Calculated properties

Se on C's site in 4H-SiC [P63mc] (on the 2b site with 4 Si neighbours at a mean 1.88 Å) was studied in hybrid DFT (HSE06) (remark: this charge state isn't settled), where its distance between Se and its nearest neighbor Si in the +2 charge state equals 2.24 Å, its Δr(Se) from the lattice site, q = +2 equals 0.01 Å, its distance between Se and its nearest neighbor Si in the 0 charge state equals 2.26 Å and its Δr(Se) from the lattice site, q = 0 equals 0.08 Å.